Simulation summary

Calculations on the product-complex minimum on the gas-phase potential energy surface for the protolysis SiH2I2 + CH3C(O)OH → SiH2IOC(CH3)(O) + HI (singlet) with ωB97X-D3(BJ) yield a distance between the H and I atoms that become bonded in the reaction of 1.61 angstrom and a Mayer bond index of the H-I bond that the reaction creates of 0.97. With ωB97X-D3(BJ), we obtain for the reactant complex of the gas-phase protolysis NbI5 + HN(CH3)2 → Nb(N(CH3)2)I4 + HI (singlet) a distance between the H and I atoms that become bonded in the reaction of 2.91 angstrom and a Mayer bond index of the H-I bond that the reaction creates of 0.00.